First-principles data

[MACE-MPA-0 (machine-learned potential)] tetragonal ordered Ag2In0.5Ga0.5O4 (I-4, no. 82) (remark: doubtful: the cell and its end members may not have kept one structure): energy of mixing ΔE_mix (reference states: Ag2InO4 and Ag2GaO4, both in space group I41/a) = 10.54 meV per atom